First-principles data

Crystal & Case & Theory & Remark & Result \\
\hline
Si–O bond cleavage in SiH(CH$_3$)$_2$-OSiH$_3$ (silylated oxide or low-k film cluster model) by OH⁻ in aqueous solution & 3 further explicit waters, etchant at 1 mol/L, associative path & r2SCAN-D4/SMD//B3LYP-D4 & this method missed its lab check & Gibbs energy barrier at 25 °C (largest rise from the reactants or any minimum reached first) 53.7 kJ/mol; log10 of the Eyring rate per bond in s⁻¹ (25 °C, 1 mol/L of etchant) 3.4 \\
Si–H bond-breaking reaction of the model silicon cluster Si(SiH$_3$)$_2$(OH)-H with NH$_2$O⁻ in water & 3 further explicit waters, etchant at 1 mol/L, associative path & ωB97M-V/C-PCM//B3LYP-D4 & this method missed its lab check & Gibbs energy barrier at 25 °C (largest rise from the reactants or any minimum reached first) 54.6 kJ/mol; log10 of the Eyring rate per bond in s⁻¹ (25 °C, 1 mol/L of etchant) 3.2 \\
the aqueous oxidation of the Ge-Si bond of Ge(OH)2-Si on an edge of a ten-atom cage cut from silicon and capped with H, as on a (100) face, with Si elsewhere (a cluster model of SiGe) by peracetic acid & 3 further explicit waters, etchant at 1 mol/L, an alternative to the lowest path found, multistep oxidation & r2SCAN-D4/SMD//B3LYP-D4 & this method missed its lab check; ωB97M-V's barriers for Ge and SiGe are far above those from measured etch rates & Gibbs energy barrier at 25 °C (largest rise from the reactants or any minimum reached first) 53.7 kJ/mol \\
aqueous cleavage of the Ge-O bond of Ge(GeH3)3-OGeH3 (a cluster model of germanium's native oxide) by H2O2 (keeping its O-O bond) & 3 further explicit waters, etchant at 1 mol/L, direct path with no adduct & LC-ωPBE-D3(BJ)/SMD//B3LYP-D4 & this method missed its lab check; rough, as its top isn't a saddle & Gibbs energy barrier at 25 °C (largest rise from the reactants or any minimum reached first) 108.8 kJ/mol; log10 of the Eyring rate per bond in s⁻¹ (25 °C, 1 mol/L of etchant) -6.3 \\